Computed values

r2SCAN predicts that a neutral Pt vacancy (V$_{Pt}$) in hexagonal LaPtAs (lanthanum platinum arsenide) [P6$_{3}$/mmc] (cell size N$_{atoms}$ = 24) has a mean outward relaxation of the nearest neighbours around the defect of -0.075 angstrom and a max. displacement of host atoms of 0.075 angstrom.
PBEsol predicts that neutral Rh on the Ge site (Rh$_{Ge}$) in monoclinic Mg$_{2}$RhAl$_{4}$Ge$_{2}$ (magnesium rhodium aluminum germanide) [C2/m] (cell size N$_{atoms}$ = 36) has a mean outward relaxation of the nearest neighbours around the defect of -0.147 angstrom and a max. displacement of host atoms of 0.228 angstrom.
HSE06 gives a neutral H vacancy (V$_{H}$) (1-fold site) in tetragonal K$_{2}$AlH$_{5}$ (potassium aluminum hydride) [P4/mmm] (cell size N$_{atoms}$ = 32) a mean outward relaxation of the nearest neighbours around the defect of 0.009 angstrom and a max. displacement of host atoms of 0.052 angstrom.
r2SCAN gives a neutral Ru vacancy (V$_{Ru}$) in tetragonal NbRu$_{2}$Fe intermetallic [P4/mmm] (cell size N$_{atoms}$ = 32) a mean outward relaxation of the nearest neighbours around the defect of -0.040 angstrom and a max. displacement of host atoms of 0.088 angstrom.
PBEsol predicts that a neutral S vacancy (V$_{S}$) (site 3 of 3) in monoclinic Ge$_{6}$S$_{3}$SeTe$_{2}$ [Pm] (cell size N$_{atoms}$ = 24) has a mean outward relaxation of the nearest neighbours around the defect of -0.138 angstrom and a max. displacement of host atoms of 0.609 angstrom.
r2SCAN gives a neutral Co vacancy (Vac$_{Co}$) in tetragonal VCo$_{2}$Pt intermetallic [P4/mmm] (cell size N$_{atoms}$ = 32) (remark: doubtful) a mean outward relaxation of the nearest neighbours around the defect of -0.009 angstrom and a max. displacement of host atoms of 0.068 angstrom.
r2SCAN gives a neutral Mg vacancy (V$_{Mg}$) in tetragonal MgSc$_{2}$Ge$_{2}$ (magnesium scandium germanide) [P4/mbm] (cell size N$_{atoms}$ = 30) a mean outward relaxation of the nearest neighbours around the defect of -0.039 angstrom and a max. displacement of host atoms of 0.062 angstrom.
PBEsol predicts that a neutral Gd vacancy (site 2 of 4) in Sr3Gd4O9 [R3] (32-atom cell) has a mean outward relaxation of the nearest neighbours around the defect of 0.275 angstrom and a max. displacement of host atoms of 1.111 angstrom.